* Eu<sub>2</sub>IrGa<sub>3</sub> (space group P6<sub>3</sub>/mmc): r2SCAN+U Curie–Weiss θ 54 K
* Zr<sub>4</sub>IrAl (space group I422): DFT-r2SCAN EFG V<sub>zz</sub> (Ir) -9.73 ×10²¹ V/m², EFG asymmetry parameter η at the Ir site 0.00
* AuSeO4 (space group P-1), at 300 K: r2SCAN+rVV10 median MFP of heat-carrying phonons 7.9 nm, median τ<sub>ph</sub> (heat carriers) 5.5 ps
* PaOsPO (space group P4/nmm): DFT-r2SCAN EFG V<sub>zz</sub> (Os) 2.77 ×10²¹ V/m², EFG asymmetry parameter η at the Os site 0.00, abs(C<sub>Q</sub>) for Os 57.5 MHz, highest NQR transition frequency for Os 28.8 MHz
* Hf<sub>5</sub>TiFe<sub>4</sub> (space group P4/mmm): DFT-r2SCAN total spin mag. moment incl. SO coupling 0.36 μB per formula unit
* CsEuAsS3 (space group P21/c): r2SCAN+U Curie–Weiss θ 1.4 K
* monoclinic Ga2TeSeS (space group Cc, #9): r2SCAN+rVV10 and r2SCAN m<sub>pol</sub> (holes) 0.99 m_e
* Mn<sub>2</sub>Ir<sub>5</sub>SnB<sub>2</sub> (space group P4/mbm): DFT-r2SCAN EFG asymmetry parameter η at the B site 0.26
* AuClF<sub>2</sub> (space group Pnna): r2SCAN+rVV10 EFG V<sub>zz</sub> (Au) -11.0 ×10²¹ V/m², EFG asymmetry parameter η at the Au site 0.03, abs(C<sub>Q</sub>) for Au 145 MHz, highest NQR transition frequency for Au 72.8 MHz
* Cu<sub>3</sub>Au<sub>2</sub>Zn<sub>6</sub> (space group Imm2): DFT-r2SCAN EFG V<sub>zz</sub> (Au) -16.0 ×10²¹ V/m², EFG asymmetry parameter η at the Au site 0.41, abs(C<sub>Q</sub>) for Au 212 MHz, highest NQR transition frequency for Au 109 MHz
* Ag<sub>2</sub>Ga<sub>2</sub>Te<sub>3</sub>Se (space group C2): GW (G₀W₀@r2SCAN) calculated energy gap 1.43 eV
* tetragonal Pb<sub>2</sub>ZrTiO<sub>6</sub> (110) [perovskite (100)] covered by tetragonal AlInAs<sub>2</sub> (001) [zincblende (100)]: r2SCAN+rVV10 with HSE06 band edges (remark: this method missed its lab check) valence band offset E<sub>v</sub>(film) − E<sub>v</sub>(substrate) 2.56 eV, conduction band offset E<sub>c</sub>(film) − E<sub>c</sub>(substrate) 0.84 eV
* Ta<sub>3</sub>NbPt (space group P2<sub>1</sub>/m): DFT-r2SCAN EFG V<sub>zz</sub> (Pt) 19.9 ×10²¹ V/m², EFG asymmetry parameter η at the Pt site 0.58
* Co<sub>2</sub>Pt (space group I4<sub>1</sub>/amd): DFT-r2SCAN EFG V<sub>zz</sub> (Pt) 4.85 ×10²¹ V/m², EFG asymmetry parameter η at the Pt site 0.89
* Zr4CoIr (space group I422), 193Ir Mössbauer spectrum: DFT-r2SCAN Ir quadrupole splitting -2.67 mm/s, EFG V<sub>zz</sub> (Ir) -17.3 ×10²¹ V/m², EFG asymmetry parameter η at the Ir site 0.02
* PdF<sub>3</sub> (palladium(II,IV) fluoride) (space group R-3c): DFT-r2SCAN spin wave stiffness parameter D<sub>sw</sub> 466 meV Å², exchange stiffness constant 3.6 pJ/m
* Sc<sub>3</sub>CoNi<sub>8</sub> (space group R3m): r2SCAN+SOC magnetocrystalline anisotropy K -0.076 MJ/m³, magnetocrystalline anisotropy (MCA) -0.073 meV per magnetic atom
* Ti<sub>2</sub>Pt<sub>2</sub>Cu (space group P4/mbm): DFT-r2SCAN EFG V<sub>zz</sub> (Pt) 16.9 ×10²¹ V/m², EFG asymmetry parameter η at the Pt site 0.07
* FeCo<sub>2</sub>Ga<sub>4</sub> (space group I4/mmm): DFT-r2SCAN hyperbolic bandwidth 0.00 eV
* Nb<sub>2</sub>S<sub>9</sub> (space group P-1), negative charge carriers (e⁻): HSE06+SOC peak τ-scaled power factor σS²/τ at 600 K 16 ×10¹⁰ W/(m K² s), peak τ-scaled power factor σS²/τ at 900 K 16 ×10¹⁰ W/(m K² s)
* HfTi<sub>4</sub>Ni (space group P4/mmm): DFT-r2SCAN electron count per formula unit in the interstitial region 0.40
* CrTiN<sub>2</sub> (space group R-3m): r2SCAN+SOC orbital moment μ<sub>L</sub> of Cr for spins parallel to the c axis -0.016 Bohr magnetons, orbital magnetic moment of chromium with spins along the a axis -0.019 Bohr magnetons
* C18H12Lu2O14 (space group P-1), Cl on O's site, site 2i at 0.36 0.55 0.33, in equilibrium with the phases into which the crystal would decompose: r2SCAN+rVV10 with HSE06 band edges (remark: further charges may be stable) formation energy (E<sub>F</sub> = E<sub>g</sub>/2) 1.52 eV
* V<sub>4</sub>Rh<sub>3</sub>Ir<sub>2</sub> (space group C2/m): DFT-r2SCAN EFG V<sub>zz</sub> (Ir) 8.13 ×10²¹ V/m², EFG asymmetry parameter η at the Ir site 0.76, abs(C<sub>Q</sub>) for Ir 160 MHz, highest NQR transition frequency for Ir 87.6 MHz
* LiGaSi<sub>2</sub>O<sub>6</sub> clinopyroxene (space group C2/c), V<sub>Ga</sub>: DFT-HSE06 (remark: The perfect crystal gains by a distortion that a defect or a carrier set off in another calculation, so it is probably unstable at 0 K, and these numbers are for the undistorted form) (+1/0) charge transition level above the VBM 1.64 eV
* Na3GdF7 (space group P1): DFT-r2SCAN formation energy per atom -3.16 eV/atom
* NiMnNp<sub>2</sub>S<sub>5</sub> (space group Cmc2<sub>1</sub>): DFT-r2SCAN EFG V<sub>zz</sub> (Ni) 5.92 ×10²¹ V/m², EFG asymmetry parameter η at the Ni site 0.09, abs(C<sub>Q</sub>) for Ni 23.2 MHz, highest NQR transition frequency for Ni 11.6 MHz, EFG V<sub>zz</sub> (Mn) -2.26 ×10²¹ V/m², EFG asymmetry parameter η at the Mn site 0.58
* LaIrSi2 (space group Cmcm), 193Ir Mössbauer spectrum: DFT-r2SCAN Ir quadrupole splitting 0.69 mm/s, EFG V<sub>zz</sub> (Ir) 3.91 ×10²¹ V/m², EFG asymmetry parameter η at the Ir site 0.96
* LiGaW2O8 (space group P2/c), holes: HSE06+SOC peak τ-scaled power factor σS²/τ at 900 K 23 ×10¹⁰ W/(m K² s)
* YFe<sub>12</sub>B<sub>6</sub> (space group R-3m): r2SCAN+SOC orbital moment μ<sub>L</sub> of Y for spins parallel to the c axis -0.010 Bohr magnetons, orbital moment μ<sub>L</sub> of B for spins parallel to the c axis -0.002 Bohr magnetons, orbital magnetic moment of yttrium with spins along the a axis -0.017 Bohr magnetons, orbital magnetic moment of boron with spins along the a axis -0.003 Bohr magnetons
* LiSiBO4 (space group I-4): DFT-r2SCAN ordinary refractive index 1.614, refractive index for polarisation parallel to the c-axis 1.625
* CuAgAu (space group C2/m), 197Au Mössbauer spectrum: DFT-r2SCAN Au quadrupole splitting 0.79 mm/s, EFG V<sub>zz</sub> (Au) 6.80 ×10²¹ V/m², EFG asymmetry parameter η at the Au site 0.77